Compound & Functional & Result \\
\hline
cubic lead sulfide (100)/cubic calcium selenide (100) & r2SCAN+rVV10 with HSE06 band edges & hole barrier from PbS into CaSe 0.932 eV; electron barrier from CaSe into PbS -1.47 eV \\
rhombohedral potassium lutetium sulfide (10-14)/cubic gallium arsenide (110) & r2SCAN+rVV10 with HSE06 band edges & hole barrier from KLuS2 into GaAs -1.47 eV; electron barrier from GaAs into KLuS2 0.510 eV \\